Calculated properties

With r2SCAN+D4, we obtain for ZrOTe (space group P4/nmm) a formation energy of -2.4 eV per atom.
Calculations on In2S7Sn3 (space group P21/m, #11) with DFT (r2SCAN) yield a formation energy of -0.6 eV per atom.
Calculations on B2GeO8Sm2 (space group C2/c, #15) with DFT (r2SCAN) yield a formation energy of -2.9 eV per atom.
Calculations on AsCuIn2Te2 (space group I-4m2, #119) with DFT (r2SCAN) yield a formation energy of -0.4 eV per atom.
Calculations on La7O48SrY24 (space group P-1, #2) with hybrid DFT (HSE06) yield a formation energy of -3.6 eV per atom.
With DFT (r2SCAN), we obtain for O3-NaO2Sc a formation energy of -3.1 eV per atom.
With DFT (r2SCAN), we obtain for Y2Zn2Te (space group P-6m2) a formation energy of -0.9 eV per atom.
With DFT (r2SCAN), we obtain for F48Ga8RuTa7 (space group P1, #1) a formation energy of -2.9 eV per atom.
Calculations on As24Cd15NiP8Sn16 (space group P1, #1) with r2SCAN+rVV10 yield a formation energy of -0.2 eV per atom.
With r2SCAN+rVV10, we obtain for O4SnSr2 (space group Pbam, #55) a formation energy of -2.7 eV per atom.
With DFT (r2SCAN), we obtain for Ag3AsS4 (space group I-42m, #121) a formation energy of -0.1 eV per atom.
Calculations on Ga8IrZr2 (space group P4/mmm, #123) with DFT (r2SCAN) yield a formation energy of -0.5 eV per atom.
With r2SCANh, we obtain for Hg8Mg8S31SeZn16 (space group Cm, #8) a formation energy of -1.0 eV per atom.
With r2SCAN+U, we obtain for MoO4Pr (space group C2/c, #15) a formation energy of -2.8 eV per atom.
With hybrid DFT (HSE06), we obtain for La3BiO7 (space group Cmcm) a formation energy of -2.8 eV per atom.
Calculations on Dy5Si2BO13 (space group P21/m) with DFT (r2SCAN) yield a formation energy of -3.6 eV per atom.